Crystal	System	Method	Remark	Minimum interatomic distance between O of the adsorbed molecule and Ru of the substrate surface [Å]	Ru height of the precursor above the pristine layer's top heavy atom [Å]	Bader net charge of the adsorbate [e]
clean Ru(0001)	RuO4 adsorbed on a full inhibitor layer of (dimethylamino)trimethylsilane (bound by SiMe3(NMe2) → SiC5H14N* + ½ H2; 1.9 per nm²), surface cell area 1.57 nm²	r²SCAN+rVV10	the inhibitors move aside, over an unknown barrier	1.97	-1.5	-1.65